Formula & Symmetry & Case & Functional & Remark & Result \\
\hline
rhombohedral Pb2 S3 Te1 Zn2 & R3m, rhombohedral & - & DFT-HSE06 & - & mean atomic volume 28 A^3/atom \\
orthorhombic In1 Pt2 Zn1 & Pmm2, orthorhombic & +0.5% equibiaxial strain in (010) & DFT-HSE06 & without LO-TO splitting & ω$_{max}$(Γ) 190 cm^-1 \\
Ru2NiAl3 & P4/mmm & - & HSE12s & - & density of electronic states g(E) within roughly 0.2 eV on either side of the Fermi level 0.271 states/eV per atom \\
orthorhombic Cd3 S1 Se1 Te1 & C222$_1$, orthorhombic & - & Stillinger-Weber (force field) & - & bulk modulus K 50 GPa \\